Calculated properties

formula & system & method & remark & NQCC C_Q for ¹⁷O [MHz] & EFG asymmetry parameter η \\
\hline
amorphous InGaZnO4 (cooled at 3 K/ps) & O atom (bonded to 2 Ga and 1 Zn; 3.79 Å from the defect) at an O vacancy holding one H (charge -1; as H on metal; the missing O was bonded to 3 In; nearest metals In at 1.9 Å, In at 1.9 Å, In at 2.0 Å, Zn at 2.9 Å and Ga at 3.5 Å) & r²SCAN & such values missed their lab check; a learned potential made the glass; metals trap two of the electrons, and in HSE06 such forms are almost never as stable as charge +1; includes a lasting rearrangement of the glass & 3.13 & 0.73 \\